First-principles data

1. tetragonal Pb2ZrTaO6 (P4/mmm, tetragonal), -2.25% (001) biaxial strain: LDA electronic density of states near the Fermi level (within about 0.2 eV) 0.427 states/eV per atom
2. GeBi2Te4, sheet: WC (remark: doubtful) electron affinity 4.4 eV